{"formula": "B₄P₂AsSb", "sg": "P4̄m2, No. 115", "xc": "MS0", "heat of formation [eV per atom]": -0.13}
{"formula": "ordered In₀.₅Ga₁.₅SSe₂", "sg": "P1, No. 1", "xc": "SevenNet-0+D3(BJ) (machine-learned potential)", "Hill-averaged shear modulus GH [GPa]": 16.40, "isotropic Young's modulus in the Voigt–Reuss–Hill (VRH) scheme [GPa]": 42.63, "highest phonon frequency at q = 0 for the cell used in the calculation [cm-1]": 364.4, "Ga₂SSe₂–In₂SSe₂ mixing energy (Imm2 endmembers as reference) [meV/atom]": 4.199, "Poisson's ratio (Voigt–Reuss–Hill average)": 0.300, "longitudinal wave velocity of the polycrystalline aggregate [km s⁻¹]": 3.454}
{"formula": "ordered AlP₀.₅As₀.₅", "sg": "P2₁/m, No. 11", "case": "fixed Ga₂PAs cell", "xc": "HSE06 hybrid DFT", "calculated band gap [eV]": 0.89}
{"formula": "ordered AgIn₀.₅Ga₀.₅O₂", "sg": "Pnnm, No. 58", "xc": "DFT (PBEsol)", "heat of formation [eV per atom]": -1.16}
{"formula": "CuGaBr4", "sg": "I-4", "xc": "PET-OMAD-S+D3(BJ) (machine-learned potential)", "heat of formation [eV per atom]": -0.83}
{"formula": "Ga₂CdZr", "sg": "P4/mmm, No. 123", "xc": "BEEF-vdW", "heat of formation [eV per atom]": -0.34}
{"formula": "GaTi₂Ge₃", "sg": "Amm2, No. 38", "case": "(001) biaxial strain, ε = +0.8%", "xc": "PET-OMAD-S (machine-learned potential)", "remark": "without LO-TO splitting", "highest optical phonon frequency at Γ [cm-1]": 278}
{"formula": "ZrTiAg", "sg": "I4mm", "case": "+1% uniaxial strain along [100]", "xc": "HSE06 hybrid DFT", "remark": "without LO-TO splitting", "highest optical phonon frequency at Γ [cm-1]": 260}
{"formula": "ordered MgZr₀.₅Ti₀.₅O₃", "sg": "C2/m, No. 12", "xc": "r²SCAN+D3(BJ)-ATM", "heat of formation [eV per atom]": -3.21}
{"formula": "Na₂KP", "sg": "Pmmn, No. 59", "case": "(001) biaxial strain, ε = +1.5%", "xc": "r2SCAN meta-GGA", "total energy per atom referenced to zero strain [meV/atom]": 1.300, "⟨σ∥⟩ (tension positive) [GPa]": 0.493}
{"formula": "SnAs₃", "sg": "Pmm2, No. 25", "xc": "MACE-MPA-0 (machine-learned potential)", "remark": "doubtful: it relaxed to a cell whose proportions differ from the given one's by over 8%", "heat of formation [eV per atom]": 0.00}
{"formula": "AlCdMgCa₃", "sg": "I4/mmm, No. 139", "xc": "r2SCAN meta-GGA", "mean atomic volume [Å^3/atom]": 28.0}
{"formula": "Co3NiGa4Ge4", "sg": "I-42m", "xc": "HSE06 hybrid DFT", "remark": "not the ground state", "electronic density of states near the Fermi level (within about 0.4 eV) [states/eV per atom]": 0.161, "spin polarization near the Fermi level [%]": 45.58, "maximum atom-resolved spin moment [μB]": 1.247, "CoGaGe–NiGaGe mixing energy (P4/nmm endmembers as reference) [meV/atom]": -22.79}
{"formula": "CaO₂", "sg": "Immm, No. 71", "case": "(100) biaxial strain, ε = -2.25%", "xc": "PET-OMat-S (machine-learned potential)", "mean atomic volume [Å^3/atom]": 12.8}
{"formula": "Sr2OBr2", "sg": "Ibam", "xc": "SevenNet-l3i5+D3(BJ) (machine-learned potential)", "heat of formation [eV per atom]": -2.62}
{"formula": "CuLa₂CaBa", "sg": "P4/mmm, No. 123", "xc": "DFT (PBEsol)", "remark": "without LO-TO splitting", "highest optical phonon frequency at Γ [cm-1]": 207}